Calculated properties

Calculations on β-calcium chromite with r²SCAN yield a density of 4.84 g/cm³, an energy above competing phases of -67 meV/atom and a cohesive energy of 5.64 eV/atom. Measurements on CaCr2O4 (Pnma) find a density of 4.87 g/cm³ (β).
Calculations on Fe8GaHf3 [#160] with r²SCAN yield a density of 10.40 g/cm³, an energy above competing phases of 37 meV/atom, a cohesive energy of 5.14 eV/atom and a states at Fermi level of 0.52 per eV per atom.
Calculations on La4O4S3 [#38] with r2SCAN+rVV10 yield a density of 5.45 g/cm³, an energy above competing phases of 3 meV/atom and a cohesive energy of 6.60 eV/atom.
Calculations on SeSi2 [#63] with r²SCAN yield a density of 3.17 g/cm³, an energy above competing phases of 58 meV/atom and a cohesive energy of 4.16 eV/atom.
With r²SCAN, we obtain for Hf2MoAl3 [Cmcm] a density of 8.48 g/cm³, a cohesive energy of 5.31 eV/atom and a states at Fermi level of 0.542 per eV per atom.
Calculations on CoLa2Y [#62] with r²SCAN yield a density of 6.11 g/cm³, an energy above competing phases of 68 meV/atom, a cohesive energy of 4.17 eV/atom and a states at Fermi level of 0.95 per eV per atom.
With r²SCAN, we obtain for Ba2Sc2O5 [Pbam] a density of 5.24 g/cm³, an energy above competing phases of 18 meV/atom and a cohesive energy of 6.35 eV/atom.
Calculations on Al3Ge3Y [#148] with r²SCAN yield a density of 4.20 g/cm³, an energy above competing phases of -6 meV/atom, a cohesive energy of 4.15 eV/atom and a states at Fermi level of 0.11 per eV per atom.
Calculations on HfZr3O [Pm-3m] with r²SCAN yield a density of 8.34 g/cm³, an energy above competing phases of 38 meV/atom, a cohesive energy of 6.44 eV/atom and a states at Fermi level of 0.68 per eV per atom.
With r2SCAN+rVV10, we obtain for AgInSSe [#24] a density of 5.37 g/cm³, an energy above competing phases of 5 meV/atom and a cohesive energy of 3.42 eV/atom.
With r²SCAN, we obtain for ScHfSn [P63/mmc] a density of 8.76 g/cm³, an energy above competing phases of 115 meV/atom, a cohesive energy of 5.00 eV/atom and a states at Fermi level of 1.03 per eV per atom.
Calculations on Co3Fe8HoTi [#44] with r²SCAN yield a density of 8.16 g/cm³, an energy above competing phases of 95 meV/atom and a states at Fermi level of 0.45 per eV per atom.
Calculations on Sn3Te2Se [P-3m1] with r2SCAN+rVV10 yield a density of 6.39 g/cm³, an energy above competing phases of 19 meV/atom, a cohesive energy of 3.35 eV/atom and a states at Fermi level of 0.01 per eV per atom.
Calculations on AuInO2 [#194] with r²SCAN yield a density of 9.67 g/cm³, an energy above competing phases of 22 meV/atom and a cohesive energy of 4.02 eV/atom.
Calculations on HfSb4Zr2 [#122] with r2SCAN+rVV10 yield a density of 8.52 g/cm³, an energy above competing phases of 173 meV/atom, a cohesive energy of 4.80 eV/atom and a states at Fermi level of 0.19 per eV per atom.
With r²SCAN, we obtain for Mg2NbN3 [P21/c] a density of 4.83 g/cm³, an energy above competing phases of 11 meV/atom and a cohesive energy of 5.27 eV/atom.
Calculations on AlGe3Hf2 [#38] with r²SCAN yield a density of 9.40 g/cm³, an energy above competing phases of 51 meV/atom, a cohesive energy of 5.12 eV/atom and a states at Fermi level of 0.27 per eV per atom.
Calculations on La4NaS5 [#87] with r2SCAN+U yield a density of 4.86 g/cm³, an energy above competing phases of 15 meV/atom and a states at Fermi level of 0.38 per eV per atom.
Calculations on BeGeP2 [#122] with r²SCAN yield a density of 3.41 g/cm³, an energy above competing phases of -41 meV/atom and a cohesive energy of 3.95 eV/atom.
Calculations on silver sulfite [#14] with r²SCAN yield a density of 5.59 g/cm³, an energy above competing phases of 95 meV/atom and a cohesive energy of 3.64 eV/atom. In experiments on it, the density is 5.4 g/cm³.
Calculations on Ta2MoS6 [Cm] with optB86b-vdW yield a density of 6.41 g/cm³, an energy above competing phases of 11 meV/atom and a states at Fermi level of 0.58 per eV per atom.
With r²SCAN, we obtain for Ti3Nb2Mo [C2/m] a density of 6.90 g/cm³, an energy above competing phases of 27 meV/atom, a cohesive energy of 5.45 eV/atom and a states at Fermi level of 1.21 per eV per atom.
With r²SCAN, we obtain for Ti2Mo3 [R-3m] a density of 8.08 g/cm³, an energy above competing phases of 32 meV/atom, a cohesive energy of 5.34 eV/atom and a states at Fermi level of 1.04 per eV per atom.
Calculations on ordered Cd0.5Zn0.5Sb [#19] with r2SCAN+rVV10 yield a density of 6.63 g/cm³, an energy above competing phases of 21 meV/atom and a cohesive energy of 2.20 eV/atom.
Calculations on SbScSe [#129] with r2SCAN+rVV10 yield a density of 5.68 g/cm³, an energy above competing phases of 90 meV/atom, a cohesive energy of 4.50 eV/atom and a states at Fermi level of 0.38 per eV per atom.
Calculations on Li2Nb4O12Zn [#1] with r²SCAN yield a density of 4.97 g/cm³, an energy above competing phases of 29 meV/atom and a cohesive energy of 6.09 eV/atom.
With r²SCAN, we obtain for Ho4InRh [#216] a density of 9.41 g/cm³, an energy above competing phases of -12 meV/atom and a states at Fermi level of 0.44 per eV per atom.
With r²SCAN, we obtain for In8SbAs7 [F-43m] a density of 5.54 g/cm³, an energy above competing phases of 13 meV/atom and a cohesive energy of 2.97 eV/atom.
With r²SCAN, we obtain for Co2Ga3Tm [#63] a density of 9.01 g/cm³, an energy above competing phases of 45 meV/atom and a states at Fermi level of 0.48 per eV per atom.
Calculations on La12Ni6Zn [#204] with r²SCAN yield a density of 6.61 g/cm³, an energy above competing phases of -2 meV/atom, a cohesive energy of 4.26 eV/atom and a states at Fermi level of 0.90 per eV per atom.
Calculations on Ca4Te5Y [#139] with r2SCAN+rVV10 yield a density of 4.74 g/cm³, an energy above competing phases of 15 meV/atom, a cohesive energy of 4.41 eV/atom and a states at Fermi level of 0.19 per eV per atom.
Calculations on BiSn3Te4 [#166] with r2SCAN+rVV10 yield a density of 7.01 g/cm³, an energy above competing phases of 69 meV/atom, a cohesive energy of 3.07 eV/atom and a states at Fermi level of 0.53 per eV per atom.